At the HSE06 level, Cu₃IrNiTa (R3m, #160) shows a longitudinal speed of sound in a polycrystal of 4.998 km/s, a transverse speed of sound in a polycrystal of 2.506 km/s and an elastic Debye temperature of 360.9 K.

According to MACE-MPA-0 (machine-learned potential), ordered In₀.₆Al₀.₃Ga₀.₁P₀.₂As₀.₈ (C2, #5) has a longitudinal speed of sound in a polycrystal of 4.553 km/s, a transverse speed of sound in a polycrystal of 2.367 km/s and an elastic Debye temperature of 264.8 K.

At the PBEsol level, Ti2V4MoWSi4 (Cm) shows a longitudinal speed of sound in a polycrystal of 6.216 km/s, a transverse speed of sound in a polycrystal of 2.910 km/s and an elastic Debye temperature of 407.8 K.

At the PBEsol level, FeIrTa₅V (Pmm2, #25) shows a longitudinal speed of sound in a polycrystal of 5.027 km/s, a transverse speed of sound in a polycrystal of 2.715 km/s and an elastic Debye temperature of 359.9 K.

According to PET-MAD-S 1.6 (machine-learned potential), AsIn₈N₄P₂Sb (P1, #1) has a longitudinal speed of sound in a polycrystal of 4.457 km/s, a transverse speed of sound in a polycrystal of 2.220 km/s and an elastic Debye temperature of 266.9 K.

According to PBEsol, Fe₃Pd₂Pt (Pmmm, #47) has a longitudinal speed of sound in a polycrystal of 5.270 km/s, a transverse speed of sound in a polycrystal of 2.827 km/s and an elastic Debye temperature of 396.9 K.

According to PBEsol, Cr₃Ru (P4/mmm, #123) has a longitudinal speed of sound in a polycrystal of 7.049 km/s, a transverse speed of sound in a polycrystal of 3.776 km/s and an elastic Debye temperature of 551.3 K.

At the r²SCAN+D3(BJ) level, NaH (Fm-3m) shows a longitudinal speed of sound in a polycrystal of 6.205 km/s, a transverse speed of sound in a polycrystal of 3.965 km/s and an elastic Debye temperature of 546.9 K.

At the MACE-MPA-0 (machine-learned potential) level, BaO (F-43m) shows a longitudinal speed of sound in a polycrystal of 3.727 km/s, a transverse speed of sound in a polycrystal of 1.494 km/s and an elastic Debye temperature of 167.0 K. In the lab, BaO (Fm-3m) shows a Debye temperature of 320 K. In the lab, BaO (rock salt, Fm-3m) shows a longitudinal speed of sound of 4.523 km/s (298 K, adiabatic, Hill average of single-crystal constants, ultrasonic pulse) and a transverse speed of sound of 2.473 km/s (280 K, adiabatic, Hill average of single-crystal constants, ultrasonic pulse).

At the PBEsol level, Al₃Cu₃NbNi₃Ti₂ (Imm2, #44) shows a longitudinal speed of sound in a polycrystal of 6.167 km/s, a transverse speed of sound in a polycrystal of 3.096 km/s and an elastic Debye temperature of 440.1 K.

According to PBEsol, Bi₄EuMg₂Sr (Cmcm, #63) has a longitudinal speed of sound in a polycrystal of 2.880 km/s, a transverse speed of sound in a polycrystal of 1.671 km/s and an elastic Debye temperature of 178.1 K.

At the SevenNet-l3i5 (machine-learned potential) level, Al₈As₃N₄P (Cm, #8) shows a longitudinal speed of sound in a polycrystal of 6.221 km/s, a transverse speed of sound in a polycrystal of 3.184 km/s and an elastic Debye temperature of 427.9 K.

According to PBEsol, CoCu₅Pt₄ (P1̄, #2) has a longitudinal speed of sound in a polycrystal of 4.574 km/s, a transverse speed of sound in a polycrystal of 2.170 km/s and an elastic Debye temperature of 310.1 K.

At the PBEsol level, GdGe₂Pd₂ (Fmmm, #69) shows a longitudinal speed of sound in a polycrystal of 4.297 km/s, a transverse speed of sound in a polycrystal of 2.044 km/s and an elastic Debye temperature of 261.3 K.

At the PBEsol level, CoIr₂Pt (P4mm, #99) shows a longitudinal speed of sound in a polycrystal of 5.229 km/s, a transverse speed of sound in a polycrystal of 2.966 km/s and an elastic Debye temperature of 413.0 K.

At the PBEsol level, W6Si3C2N (P2) shows a longitudinal speed of sound in a polycrystal of 5.501 km/s, a transverse speed of sound in a polycrystal of 2.716 km/s and an elastic Debye temperature of 387.9 K.

According to PBEsol, CsF₄InK₂ (Cm, #8) has a longitudinal speed of sound in a polycrystal of 2.677 km/s, a transverse speed of sound in a polycrystal of 1.294 km/s and an elastic Debye temperature of 153.9 K.

At the PBEsol level, ordered Mg₀.₅Zn₀.₂₅Hg₀.₂₅Se (Cm, #8) shows a longitudinal speed of sound in a polycrystal of 3.833 km/s, a transverse speed of sound in a polycrystal of 1.825 km/s and an elastic Debye temperature of 206.8 K.

At the MACE-MPA-0 (machine-learned potential) level, cubic CaGeO3 perovskite (Pm-3m) shows a longitudinal speed of sound in a polycrystal of 7.937 km/s, a transverse speed of sound in a polycrystal of 4.866 km/s and an elastic Debye temperature of 722.0 K. In the lab, CaGeO3 (cubic) shows a transverse speed of sound of 4.59 km/s (polycrystal, sample density 4.87 g/cm3). In the lab, CaGeO3 (perovskite, Pnma) shows a longitudinal speed of sound of 8.15 km/s.

According to PBEsol, EuFe₂Si₂ (I4/mmm, #139) (remark: doubtful) has a longitudinal speed of sound in a polycrystal of 5.520 km/s, a transverse speed of sound in a polycrystal of 3.229 km/s and an elastic Debye temperature of 431.7 K.

At the PBEsol level, BIr₆ScY (F4̄3m, #216) shows a longitudinal speed of sound in a polycrystal of 5.172 km/s, a transverse speed of sound in a polycrystal of 2.871 km/s and an elastic Debye temperature of 389.9 K.

According to PBEsol, FeNiPdPt (I4̄m2, #119) has a longitudinal speed of sound in a polycrystal of 5.153 km/s, a transverse speed of sound in a polycrystal of 2.696 km/s and an elastic Debye temperature of 381.7 K.

According to PBEsol, Hf6InGaN (F-43m) has a longitudinal speed of sound in a polycrystal of 3.982 km/s, a transverse speed of sound in a polycrystal of 1.901 km/s and an elastic Debye temperature of 241.0 K.

At the HSE06 level, Co₂GeSiW (Cmcm, #63) shows a longitudinal speed of sound in a polycrystal of 5.620 km/s, a transverse speed of sound in a polycrystal of 2.636 km/s and an elastic Debye temperature of 380.5 K.